Simulation summary

1. HfNTi3 (Amm2): r2SCAN+rVV10+SOC (remark: doubtful: the cell and its end members may not have kept one structure) Ti4N–Hf4N mixing energy (Cmmm endmembers as reference) 33.17 meV/atom
2. Hf2NTi2 (Cmmm): LDA (VWN) (remark: doubtful: it includes the strain energy of another functional's geometry) Ti4N–Hf4N mixing energy (Cmmm endmembers as reference) 24.93 meV/atom
3. Hf3NTi (Amm2): r2SCAN-L (remark: doubtful: it includes the strain energy of another functional's geometry) Ti4N–Hf4N mixing energy (Cmmm endmembers as reference) 23.77 meV/atom